r2SCAN meta-GGA gives monoclinic CuMgP4O12 (space group C2/c, No. 15) (at T = 300 K) a lattice contribution to the thermal conductivity of 2.4 W m-1 K-1, a κ_lat without phonon-isotope scattering of 2.4 W m-1 K-1, a lattice thermal diffusivity of 1.1 mm²/s and a heat-capacity-weighted anharmonic linewidth-to-frequency ratio in percent of 2.2. r2SCAN+rVV10 shifted to the HSE06 gap predicts that monoclinic GaTaBr6 (space group C2/m, No. 12) has a refractive index n (λ = 589 nm) of 1.99. r2SCAN meta-GGA predicts that a-Al0.9Pr0.1O1.5/4H-SiC (remark: a learned potential made the glass) has an insulator mass density ρ of 3.436 g cm⁻³ and an optical dielectric constant of the insulator of 2.838. Experiment gives Rb (Im-3m) a C11 of 2.96 GPa (single crystal, 298 K), a C12 of 2.5 GPa (bcc, 298 K) and a C44 of 1.71 GPa (cubic, single crystal, 170 K). BLYP gives bcc Rb (remark: from a calculation that gave no moduli) an elastic tensor component C11 of 2.4 GPa, an elastic tensor component C12 of 2.4 GPa, an elastic tensor component C13 of 2.4 GPa, an elastic tensor component C33 of 2.4 GPa, an elastic tensor component C44 of 1.5 GPa and an elastic tensor component C66 of 1.5 GPa. r2SCAN with HSE06 band edges gives interstitial In in Ba3In2O6 (space group I4/mmm) (in the growth that favours it most) (remark: further charges may be stable) a defect formation energy at the valence band maximum (q = +3) of -3.28 eV, a defect formation energy at the valence band maximum (q = +2) of -1.28 eV, a defect formation energy at the valence band maximum (q = +1) of 0.77 eV and a defect formation energy at the valence band maximum (q = 0) of 2.86 eV. r2SCAN meta-GGA predicts that ZnPt2RhO6 (space group Cmmm) has a Curie–Weiss temperature of 21 K. r2SCAN meta-GGA predicts that orthorhombic Ca2BiZnO5 (space group Cmc2_1, No. 36) has a root-mean-square displacement of zinc atoms along a at 298 K of 0.079 Å, a r.m.s. amplitude of vibration of zinc parallel to the b axis at 298 K of 0.082 Å, a Zn c-axis RMS displacement at 298 K of 0.082 Å, a root-mean-square displacement of oxygen atoms along a at 298 K of 0.090 Å, a r.m.s. amplitude of vibration of oxygen parallel to the b axis at 298 K of 0.092 Å and an O c-axis RMS displacement at 298 K of 0.096 Å. r2SCAN meta-GGA gives HfFeRhIn (space group F-43m) a density of states at the Fermi energy of 0.36 per eV per atom and an unrenormalized Sommerfeld coefficient γ0 of 3.36 mJ/(mol K²). r2SCAN meta-GGA predicts that tetragonal AgCuHgGeS4 (space group I-4, No. 82) has a principal component of the electric field gradient at the mercury site of 15.9 ×10²¹ V/m², a η of the EFG at Hg of 0.00, a modulus of the mercury nuclear quadrupole coupling e²Qq/h of 149 MHz, a maximum mercury nuclear quadrupole resonance (NQR) frequency of 74.6 MHz and a principal component of the electric field gradient at the germanium site of -0.34 ×10²¹ V/m². r2SCAN+rVV10 predicts that CuVO4 (space group Imma) (at 600 K) has a median group velocity of heat-carrying phonons along the direction of highest thermal conductivity of 3.5 km/s and a median heat-carrier lifetime in the most thermally conductive direction of 0.95 ps. r2SCAN+rVV10 shifted to the HSE06 gap gives AgRuBrCl6 (space group P1) a refractive index n (λ = 589 nm) of 1.36. r2SCAN with HSE06 band edges predicts that Zr on La's site in La2SiO5 (space group C2/c) (site 8f at 0.15 0.12 0.83) has a number of singly occupied orbitals in the -1 charge state of 2. r2SCAN with spin–orbit coupling gives orthorhombic ordered Sr0.5Ca1.5Si (space group Pmc2_1, No. 26) (remark: The undoped crystal's own electrons and holes change the coefficient by 10 μV/K or more up to 10¹⁸ per cm³ at 600 K and up to 10¹⁹ at 900 K, and the second set's often at heavier doping and lower temperature too. Those values, of which some even have their sign reversed, hang on the gap, and on giving electrons and holes the same relaxation time. r2SCAN usually makes a gap too narrow. HSE06 gives these bands a gap of 0.81 eV) a carrier concentration n = p in the undoped material at 300 K of 5.7e+13 per cm³. r2SCAN with HSE06 band edges gives Nb on the Sn site (Nb_Sn) in trigonal BiSnSbO6 (space group P312, No. 149) (Δμ at the growth limit of lowest defect ΔHf) (remark: further charges may be stable) a defect formation energy with EF halfway between the VBM and CBM of 0.17 eV. r2SCAN+rVV10 predicts that Ag2MgGeSe4 (space group I-4) has a Se c-axis RMS displacement at 298 K of 0.157 Å and an rms vibrational amplitude of selenium in a direction perpendicular to c at 298 K of 0.140 Å. r2SCAN meta-GGA gives a Sc3Mo gate electrode on a-SiO2 (remark: a learned potential made the glass; the effective work function missed its lab check) a work of separation W_sep without relaxation of 2.962 J/m2. r2SCAN meta-GGA predicts that Sc4CoNi2Pt (space group R-3m) has a η of the EFG at Pt of 0.00. r2SCAN meta-GGA gives triclinic ZnGa2TeS3 (space group P1, No. 1) a m* (hole polaron) of 0.80 m_e. r2SCAN with spin–orbit coupling gives scheelite-type GdVO4 an orbital moment μL of Gd for spins parallel to the c axis of 0.014 μ_B and an orbital magnetic moment of gadolinium with spins along the a axis of 0.013 μ_B. r2SCAN meta-GGA gives open-framework Si (Si24) a Fröhlich polaron constant α of conduction electrons of 0.021, an electron polaron binding energy Ep of 0.75 meV and an electron effective mass including polaronic renormalisation of 0.32 m_e. r2SCAN+rVV10 predicts that orthorhombic C6H3ClN3S2Se2 (space group P2_12_12_1, No. 19) has an electron occupation of the 2p subshell per carbon atom of 2.4, a centroid of the occupied C 2p PDOS (E_VBM = 0) of -6.98 eV, an electron occupation of the 1s subshell per hydrogen atom of 0.6, a centroid of the occupied H 1s PDOS (E_VBM = 0) of -6.97 eV, an electron occupation of the 2p subshell per nitrogen atom of 3.3 and a centroid of the occupied N 2p PDOS (E_VBM = 0) of -5.55 eV. HSE06 with spin–orbit coupling predicts that electron carriers in α-GeTe has a Seebeck coefficient α for a doping density of 1e+18/cm³ at 300 K of -413 μV K⁻¹, a Seebeck coefficient α for a doping density of 1e+19/cm³ at 300 K of -222 μV K⁻¹, a Seebeck coefficient α for a doping density of 1e+20/cm³ at 300 K of -88 μV K⁻¹ and a Seebeck coefficient α for a doping density of 1e+21/cm³ at 300 K of -66 μV K⁻¹. r2SCAN+rVV10 with HSE06 band edges gives Fm-3m PbSe(110) on R-3m RbErS2(10-14) (remark: 4f levels left out; this method missed its lab check) a conduction band discontinuity ΔEc (positive if higher in PbSe) of -1.67 eV. HSE06 hybrid DFT gives monoclinic Pb2TmSbO6 (space group C2/c, No. 15) (remark: 4f levels left out) a calculated SOC-corrected band gap of 3.64 eV and a calculated minimum vertical band gap in the presence of SOC of 3.64 eV. r2SCAN with spin–orbit coupling gives MnAu2Zn8 (space group Immm) an anisotropy constant K of 0.57 MJ/m³, a magnetic anisotropy ΔE of 0.60 meV per magnetic atom and a μ₀H_a of 6.3 T. r2SCAN meta-GGA predicts that hexagonal CeZn5 (space group P6/mmm, No. 191) has a lowest plasmon energy of 11.65 eV. r2SCAN with spin–orbit coupling predicts that trigonal Gd2O2(CN2) (space group P-3m1, No. 164) has an anisotropy constant K of 0.18 MJ/m³ and a magnetic anisotropy ΔE of 0.058 meV per magnetic atom. r2SCAN with HSE06 band edges gives a Nd-on-Ba antisite defect (Nd_Ba) in rhombohedral Ba2NdSbO6 (space group R-3, No. 148) (Δμ at the growth limit of lowest defect ΔHf) a defect formation energy at the valence band maximum (q = +1) of -1.96 eV and a defect formation energy at the valence band maximum (q = -1) of 6.90 eV. HSE06 hybrid DFT predicts that monoclinic Na2SmBiS4 (space group P2/m, No. 10) (remark: 4f levels left out) has a calculated SOC-corrected band gap of 2.17 eV and a calculated minimum vertical band gap in the presence of SOC of 2.36 eV. r2SCAN+U gives EuCo2Si2 (space group I4/mmm) a Curie–Weiss temperature of 27 K. r2SCAN meta-GGA predicts that orthorhombic La2MnGe4 (space group Amm2, No. 38) has a shear modulus μ of 42.3 GPa, an E of 106 GPa, a transverse contraction ratio of 0.25, a universal elastic anisotropy index of 0.34 and a bulk-to-shear modulus ratio of 1.66. r2SCAN meta-GGA gives orthorhombic LaMgAuZn2 (space group Imm2, No. 44) a principal component of the electric field gradient at the gold site of -17.9 ×10²¹ V/m², a η of the EFG at Au of 0.51, a modulus of the gold nuclear quadrupole coupling e²Qq/h of 237 MHz and a maximum gold nuclear quadrupole resonance (NQR) frequency of 123 MHz.